Computed values

amorphous In-Zn oxide (In:Zn = 2:1), Zn atom (bonded to 4 O; 3.74 Å from the defect) at an O vacancy holding one H (charge +1; as H on metal; the missing O was bonded to 3 In and 1 Zn; nearest metals In at 2.1 Å, Zn at 2.4 Å, In at 2.6 Å, In at 2.7 Å and In at 3.0 Å)
functional: r2SCAN meta-GGA
remark: not checked against measurements; a learned potential made the glass; includes a lasting rearrangement of the glass; without the cell's charged background, about 0.2 eV higher per unit of positive charge; with the core hole its sign may differ
initial-state contribution to the Zn 1s binding energy shift from the average over Zn atoms in the defect-free film: -0.07 eV
Zn 1s binding energy shift without final-state effects, relative to the same atom in the absence of the defect: 0.15 eV